compound & symmetry & case & theory & density of states within about 0.4 eV of the Fermi level [states/eV per atom] \\
\hline
Ti4AuN3 & P63/mmc, hexagonal & point defect B_{N} (site 2 of 2), B doping level: 16.7% & PBEsol & 0.514 \\